PET-OMat-S (machine-learned potential) gives Mg5PdSn (P4/mmm) an enthalpy of formation of -0.3 eV per atom. GGA-PBEsol gives rhombohedral magnesium metastannate (R32, No. 155) a bulk modulus of 159 GPa. r²SCAN predicts that rhombohedral Ag$_3$AuTeSe (R3, No. 146) has an enthalpy of formation of -0.1 eV per atom. GGA-PBEsol predicts that tetragonal Hf-Nb-Au compound Hf$_2$NbAu (P4/mmm, No. 123) has a D(E) averaged from about 0.4 eV below to about 0.4 eV above E$_F$ of 0.975 states/eV per atom and a highest zone-center phonon frequency of the computed cell of 188.4 cm⁻¹. rVV10 gives monoclinic SnWMoS$_6$ (tin tungsten molybdenum sulfide) (Cm, No. 8) (remark: doubtful: the gap is so narrow that the bands may be inverted) a direction-averaged hole mass m$_h$ (harmonic mean) of 0.698 m_e. r2SCAN+rVV10 gives orthorhombic La$_2$Ni$_2$O$_3$N (Fmmm, No. 69) a D(E) averaged from about 0.4 eV below to about 0.4 eV above E$_F$ of 0.287 states/eV per atom, a degree of spin polarisation around E$_F$ of -23.67 % and a maximum spin magnetic moment on a single atom of 0.695 μB. r²SCAN predicts that rhombohedral VInO$_2$ (vanadium indium oxide) (R$\bar{3}$m, No. 166) has a total magnetic moment per atom of 0.5 Bohr magnetons per atom. r²SCAN gives LaTaN2O (Fmm2) a volume per atom of 13 Å3/atom. MACE-MPA-0 (machine-learned potential) gives CsAlS2 (C2/c) a volume per atom of 32 Å3/atom. MACE-MPA-0 (machine-learned potential) predicts that CuAl5 (Pmmm) has a minimum optical phonon frequency ω$_{min}$ at the Γ point (imaginary modes negative) of 83.97 cm⁻¹. HSE predicts that tetragonal Tl$_2$MnCl$_5$Br (I4mm, No. 107) (in the Cs$_2$MnCl$_5$Br lattice) has a mean nearest-neighbor separation of 2.546 Å and a ⟨d$_{NN}$⟩ (Tl site, 12-fold coordination) of 3.764 Å. GGA-PBEsol gives hexagonal potassium dichloroiodate (P6$_3$/mmc, No. 194) an average ε$_∞$ of 2.718, a zero-frequency electronic refractive index (directional average) of 1.649 and an optical birefringence (extraordinary minus ordinary) of 0.500.